| crystal | symmetry | functional | distance to the next valence band [eV] |
|---|---|---|---|
| CaMgS$_{2}$ | R$\bar{3}$m | r2SCAN | 0.04 |
| BaPd(NO$_{2}$)$_{4}$·H$_{2}$O | P2$_{1}$/c | r2SCAN | 0.00 |
| C$_{16}$H$_{15}$AgClN$_{3}$ | P$\bar{1}$ | r²SCAN+rVV10 | 0.28 |
| AgPtO$_{2}$ | C2/m | r2SCAN | 0.77 |
| YCuTe2 | P2/m | r²SCAN+rVV10 | 0.00 |
| C$_{6}$H$_{8}$KN$_{5}$O$_{2}$ | C2/c | r²SCAN+rVV10 | 0.00 |
| PbIn$_{2}$S$_{4}$ | Pnma | r2SCAN | 0.00 |
| CuSe$_{3}$Br | Pmna | r2SCAN | 0.00 |
| Ba$_{2}$Ti$_{3}$Se$_{8}$ | C2/m | r²SCAN+rVV10 | 0.03 |
| BaAg2SiTe2S2 | C2 | r²SCAN+rVV10 | 1.57 |
| CaMgBiI | R$\bar{3}$m | r²SCAN+rVV10 | 0.00 |
| KTl2AlF6 | Fm-3m | r2SCAN | 0.12 |
| Li$_{8}$Bi$_{2}$PdO$_{10}$ | C2/m | r2SCAN | 0.04 |
| Rb2Zr6O13 | C2/m | r2SCAN | 0.00 |
| CaV$_{2}$O$_{6}$ | C2/m | r2SCAN | 0.13 |
| KBe2ScCl8 | R-3 | r²SCAN+rVV10 | 0.19 |